DFT results

r2SCAN+rVV10 run on α-quartz SiO2(0001) with 9.7 geminal silanols per nm², etch step (*O)2SiCl2 + HCl(g) + H2O(g) → (*O)SiCl3 + *OH + H2O(g) (HCl breaking the Si-O back bond, with H2O as the proton's relay), 1.44 nm² cell (remark: this method missed its lab check on barriers; a lower path may exist; a proton is already shared or passed in the adsorbed state) finished: barrier height ΔE‡ above the adsorbed pre-reaction complex = 2.08 eV
r2SCAN+rVV10 run on bare Ge(100)-p(2×2), buckled-dimer reconstruction, reaction Ta(NMe2)5 → Ta(NMe2)4* + NMe2* (dissociative adsorption), 1.28 nm² supercell (remark: this method missed its lab check on barriers) finished: ΔE‡ (from the adsorbed state) = 0.48 eV, transition-state energy relative to the separated reactants = -0.90 eV, activation energy of the reverse reaction = 1.01 eV, overall energy barrier (largest rise from any state to a later one) = 0.48 eV
r2SCAN+rVV10 run on H-terminated Si(100)-(2×1) (one H per dimer atom), etch step F2(g) → F (on the site's neighbour Si) + F (on the site's own Si), with the surface's Si-Si parted (the first reaction of F2 near the Si-Si dimer bond of (*Si)2(*SiH)SiH; doped with As; As in place of a subsurface Si, two bonds from the site), cell area 1.18 nm² (remark: this method missed its lab check on barriers; another bond may react more easily; for very heavy doping, and the dopant's effect is uncertain by about 0.1 eV; no saddle was found) finished: kinetic barrier from the starting point of the reaction pathway = 0.00 eV